Computed values

fluorite-type CoSi2 [Fm-3m], uniaxial ε_[111] = -3%, ε⊥ = 0 by GGA-PBEsol -> minimum optical phonon frequency ω_min at the Γ point (imaginary modes negative) 358.1 cm^-1
Os2CdZn4Ga [R-3m] by GGA-PBE -> N(E) within ~0.2 eV of EF 0.391 states/eV per atom